Computed values

[r²SCAN] rhombohedral Cl3CsGe(11-20) surface, 7.7 Å thick film: electron affinity = 2.46 eV
[LDA] periclase (MgO), (110) face, 6.0 Å thick film: electron affinity = 3.17 eV; vs measured: MgO (rocksalt, Fm-3m): electron affinity = 0.85 eV (300 K)
[LDA] M'-type O4TaY(010) surface, 16.3 Å thick film: electron affinity = 3.83 eV
[PBE0@PBE] SiO2, (0001) film, about 9 Å thick, with S for the outermost O: electron affinity = 3.46 eV